Computed values

CaSO3 (Ama2) by r²SCAN → formation energy per atom -2.26 eV/atom [experiment: CaSO3 (phase not stated): formation enthalpy -1156 kJ/mol (298 K)]
Sc5Ag4Au (P4/mmm) by r²SCAN → formation energy per atom -0.39 eV/atom
Sc4GaS3 (I4/mmm) by r²SCAN → formation energy per atom -1.75 eV/atom
Ba2Zn(BO3)2 (C2/m) by r²SCAN → formation energy per atom -2.72 eV/atom
Cs2Zn3AcF12 (R-3m) by r²SCAN → formation energy per atom -2.99 eV/atom
Ni9GeAs2 (P4/mmm) by r²SCAN → formation energy per atom -0.16 eV/atom
Ti2NiGa (P4/mmm) by r²SCAN → formation energy per atom -0.42 eV/atom
V3MoAl (P-1) by r²SCAN → formation energy per atom -0.15 eV/atom